{"formula": "OH-terminated amorphous SiO₂ (4.1 OH nm⁻²)", "case": "reaction Ru(tmm)(CO)3 → Ru(tmm)(CO)2* + CO (Ru(tmm)(CO)3 = tricarbonyl(trimethylenemethane)ruthenium) at a full inhibitor layer of methanesulfonic acid (bound by MeSO3H + OH* → CH3SO3* + H2O; 3.4 per nm²), less one molecule per cell,, 1.45 nm² supercell", "xc": "optB88-vdW//r2SCAN+rVV10", "remark": "not checked against measurements; one patch of a glass that a learned potential made; the slab has a lower form", "transition-state energy relative to the separated reactants [eV]": 0.82, "activation energy from the adsorbed state [eV]": 1.88, "transition-state energy difference between the inhibited and uninhibited surfaces (inhibited − uninhibited, each at its best site) [eV]": 0.11}